formula & system & theory & remark & 0/-1 CTL referenced to the VBM of amorphous ZrO2 [eV] & (0/-1) charge transition level below the CBM of amorphous ZrO2 [eV] & 0/-1 CTL referenced to the VBM of amorphous Al2O3 [eV] & (0/-1) charge transition level below the CBM of amorphous Al2O3 [eV] & -1/-2 CTL referenced to the VBM of amorphous ZrO2 [eV] & (-1/-2) charge transition level below the CBM of amorphous ZrO2 [eV] \\
\hline
interstitial O near the interface of amorphous ZrO2 on amorphous Al2O3 & 4.9 Å into the amorphous Al2O3 from interface 1, bonded to 2 Al + 1 O at charge +2, bonded to 4 Al at charge -2 & HSE & one site in one model; a metastable level; includes a wider rearrangement of the stack; not converged with the cell's size; this method missed its lab check & 2.25 & 2.81 & 2.14 & 3.30 & 1.68 & 3.38 \\